First-principles data

With r2SCAN, we obtain for a (111) slab of cubic Ir2P (Fm-3m, cubic) a WF of 5.00 eV.
With r2SCAN, we obtain for a (221) slab of Cu3Au-type HfPt3 a WF of 4.62 eV.